EuNi2Ga in P63/mmc / DFT (r2SCAN) / elastic stiffness c13: 27.06 GPa / elastic stiffness c33: 98.08 GPa / elastic stiffness c44: 17.95 GPa / largest local spin magnetic moment μ_spin: 6.774 Bohr magnetons / VRH Poisson's ratio: 0.299 / longitudinal sound velocity vl (polycrystalline): 3.907 km s⁻¹
V2FeIr9 in P4/mmm / DFT (PBEsol) (remark: not the ground state) / elastic stiffness c13: 233.2 GPa / elastic stiffness c33: 554.8 GPa / elastic stiffness c44: 264.9 GPa / largest local spin magnetic moment μ_spin: 2.742 Bohr magnetons / VRH Poisson's ratio: 0.235 / longitudinal sound velocity vl (polycrystalline): 5.742 km s⁻¹
LiAgC2 in P-6m2 / DFT (PBEsol) / elastic stiffness c13: 3.09 GPa / elastic stiffness c33: 450.4 GPa / elastic stiffness c44: 2.86 GPa / VRH Poisson's ratio: 0.306
CdMgSeTe in R3m / DFT (PBEsol) / elastic stiffness c13: 28.72 GPa / elastic stiffness c33: 66.03 GPa / elastic stiffness c44: 11.68 GPa / VRH Poisson's ratio: 0.353 / longitudinal sound velocity vl (polycrystalline): 3.604 km s⁻¹ / transverse sound velocity vt of the polycrystalline aggregate: 1.717 km s⁻¹
TiCoAgAl in I-4m2 / HSE12s (remark: doubtful: it relaxed to a cell whose proportions differ from the given one's by over 8%) / elastic stiffness c13: 108.0 GPa / elastic stiffness c33: 139.1 GPa / elastic stiffness c44: 46.87 GPa / VRH Poisson's ratio: 0.369 / longitudinal sound velocity vl (polycrystalline): 4.737 km s⁻¹ / transverse sound velocity vt of the polycrystalline aggregate: 2.159 km s⁻¹
KVSe2 in P6_3/mmc / SG4 / elastic stiffness c13: 27.79 GPa / elastic stiffness c33: 139.7 GPa / elastic stiffness c44: 39.22 GPa / VRH Poisson's ratio: 0.228 / longitudinal sound velocity vl (polycrystalline): 4.820 km s⁻¹ / transverse sound velocity vt of the polycrystalline aggregate: 2.861 km s⁻¹
COS in R3m / rVV10 / elastic stiffness c13: 1.80 GPa / elastic stiffness c33: 38.36 GPa / elastic stiffness c44: 2.62 GPa / VRH Poisson's ratio: 0.286
Sc2TeS in P4/mmm / DFT (PBEsol) / elastic stiffness c13: 21.10 GPa / elastic stiffness c33: 210.6 GPa / elastic stiffness c44: 17.41 GPa / VRH Poisson's ratio: 0.304 / longitudinal sound velocity vl (polycrystalline): 5.218 km s⁻¹ / transverse sound velocity vt of the polycrystalline aggregate: 2.771 km s⁻¹
In2MoWN6 in R3 / DFT (PBEsol) / elastic stiffness c13: 106.5 GPa / elastic stiffness c33: 220.3 GPa / elastic stiffness c44: 50.25 GPa / median energy of optical transitions: 3.532 eV / VRH Poisson's ratio: 0.329 / longitudinal sound velocity vl (polycrystalline): 5.693 km s⁻¹
Mo2Ag2NiAl3 in P4mm / DFT (PBEsol) / elastic stiffness c13: 110.3 GPa / elastic stiffness c33: 234.8 GPa / elastic stiffness c44: 73.24 GPa / largest local spin magnetic moment μ_spin: 0.483 Bohr magnetons / VRH Poisson's ratio: 0.327 / longitudinal sound velocity vl (polycrystalline): 5.620 km s⁻¹
CdPtPd2 in P4/mmm / hybrid DFT (HSE06) / elastic stiffness c13: 158.0 GPa / elastic stiffness c33: 185.9 GPa / elastic stiffness c44: 84.91 GPa / VRH Poisson's ratio: 0.385 / longitudinal sound velocity vl (polycrystalline): 4.002 km s⁻¹ / transverse sound velocity vt of the polycrystalline aggregate: 1.729 km s⁻¹
Na2NbVS4 in P-6m2 / DFT-LDA / elastic stiffness c13: 44.64 GPa / elastic stiffness c33: 163.2 GPa / elastic stiffness c44: 50.34 GPa / VRH Poisson's ratio: 0.238 / longitudinal sound velocity vl (polycrystalline): 6.426 km s⁻¹ / transverse sound velocity vt of the polycrystalline aggregate: 3.770 km s⁻¹